{"compound": "bare Si(100), with buckled dimers (p(2×2)) versus amorphous Si3N4 with 4.3 NH2 and 4.3 NH per nm²", "system": "initial uptake of Si2H6 with no inhibitor, P_prec = 10 Pa", "method": "transition-state theory on HSE06-D3(BJ)//r²SCAN+rVV10 (no better than guessing on published processes)", "remark": "r2SCAN+rVV10 missed its lab check on sticking probabilities; first steps on ideal surfaces, not a film's selectivity; one patch of a glass that a learned potential made; the slab has a lower form; this approach missed its lab check on selectivity; uptake on Si3N4 may be too low", "log10 of the uptake rate on bare Si over that on Si3N4 (400 °C)": 8.2}